r2SCAN+D3(BJ) run on Al₂GeSe [I4̄2d] finished: formation enthalpy = -0.41 eV/atom
LAK run on Sn₄GeSi₇ [P3m1] (remark: doubtful: it includes the strain energy of another functional's geometry) finished: formation enthalpy = 0.24 eV/atom
MACE-MPA-0+D3(BJ) (machine-learned potential) run on Hf₃SnS₇Se [P3m1] finished: formation enthalpy = -1.37 eV/atom
rev-vdW-DF2 run on Fe₂PtPdNi₂ [P4/mmm] finished: formation enthalpy = -0.03 eV/atom
HSE06 run on Ba2HfSe4 [I4/mmm] finished: formation enthalpy = -1.97 eV/atom
BLYP run on ordered PbS₀.₄Se₀.₂Te₀.₄ [R3̄m] (remark: doubtful: it includes the strain energy of another functional's geometry) finished: formation enthalpy = -0.54 eV/atom
r²SCAN run on AgSnBi [P4̄3m] finished: formation enthalpy = 0.15 eV/atom
HSE06 run on La₆GePb₂ [Amm2] (remark: doubtful: it includes the strain energy of another functional's geometry) finished: formation enthalpy = -0.67 eV/atom
optPBE-vdW run on Sr₄Ni₃AuIn₄ [Pm] (remark: doubtful: it includes the strain energy of another functional's geometry) finished: formation enthalpy = -0.40 eV/atom
PBEsol run on Ba₂TbSbO₆ [Fm3̄m] finished: formation enthalpy = -2.79 eV/atom
PBEsol run on ordered MgP₀.₅Sb₁.₅ [Cmc2₁] finished: formation enthalpy = 0.02 eV/atom
PBEsol run on Ta₃RhCo₄Ir₄ [P2/m] finished: formation enthalpy = -0.49 eV/atom